First-principles data

Crystal, Symmetry, System, experimental value, Functional, Computed band gap [eV]
Nb2Pt, -, "(101) film, about 12 Å thick, with V for the outermost Nb", -, DFT (r2SCAN), 0.00
MgAcReO6, P312, "(11-20) surface, 10.5 Å film", -, hybrid DFT (HSE06), 2.04
In2GaPSb2(11-20) surface, P3m1, 6.5 Å film, -, HSEsol, 0.78
ZrRh, Cmcm, -, "ZrRh (phase not stated): band gap = 0 eV (a metal, no gap)", hybrid DFT (HSE06), 0.00
NbNi, P4/mmm, -, -, optB88-vdW, 0.00
Ba2ScO4, I4/mmm, -, -, hybrid DFT (HSE06), 0.00
CoCu2Al, R3m, -, -, hybrid DFT (HSE06), 0.00
Sn3ZnO4, Amm2, "sheet, 2 layers", -, DFT-LDA, 1.37
Ca3Sn, P63/mmc, -, -, r2SCAN+D3(BJ), 0.00
MgYSc4(101) surface, P4/mmm, 9.6 Å film, -, hybrid DFT (HSE06), 0.00
ZrNbMn2(110) surface, P4/mmm, 6.5 Å film, -, DFT-LDA, 0.00
Ba2PtAuAl4(010) surface, Amm2, 10.7 Å film, -, HISS, 0.00
Hf4InC2Sb(11-20) surface, P-6m2, 5.0 Å film, -, hybrid DFT (HSE06), 0.00
La4Hf3, I4/mmm, -, -, r2SCAN+SOC, 0.00
Cs2BaI4(010) surface, C2/m, 10.2 Å film, -, hybrid DFT (HSE06), 4.46
Sc4GeO8(100) surface, C2/m, 15.1 Å film, -, HSEsol, 4.59